Simulation summary

According to HSE06 hybrid DFT, CdAl4SbAs3Se in Pm, No. 6 has a directional harmonic mean hole mass ⟨1/mh*⟩⁻¹ of 0.305 m0 and a median energy of optical transitions of 4.961 eV. At the HSE06 hybrid DFT level, the (110) surface of Mo4Cr5 in I4/mmm (12.6 Å film) (remark: doubtful: it includes the strain energy of another functional's geometry) shows a surface energy σ of 3.1 J m-2. At the DFT (PBEsol) level, Mg6ZnIn2(10-10) surface in P-62m, No. 189 (7.0 Å thin film) shows a surface energy σ of 0.7 J m-2. At the HSE06 hybrid DFT level, FeIr5In4(1 1 0) surface in P4/mmm, No. 123 (8.5 Å thin film) shows a calculated bandgap energy of 0.0 eV. At the r2SCAN meta-GGA level, Ti6Co7(10-11) surface in R-3m, No. 166 (4.0 Å thin film) (remark: doubtful) shows a density of electronic states g(E) within roughly 0.2 eV on either side of the Fermi level of 0.963 states/eV per atom, a spin polarisation near the Fermi level of -14.59 % and a highest spin magnetic moment among all atomic sites of 1.904 Bohr magnetons. According to r²SCAN+D3(BJ)-ATM, LaPd4Sn2(1 0 1) surface in I4/mcm, No. 140 (14.6 Å thin film) has a surface energy σ of 1.4 J m-2. At the SCAN level, Sc_Mg in Rb2NaMgF6 in Fm-3m, No. 225 (1 of 4 replaced) shows a density of electronic states g(E) within roughly 0.4 eV on either side of the Fermi level of 1.273 states/eV per atom. According to r2SCAN meta-GGA, CrAs2(1 1 0) surface in Cmc21, No. 36 (8.8 Å thin film) has a surface energy σ of 0.6 J m-2.